Calculated properties

r2SCAN+U run on orthorhombic lanthanum chromite finished: theoretical band gap = 2.92 eV; vs measured: optical gap = 3.4 eV (orthorhombic, optical measurement)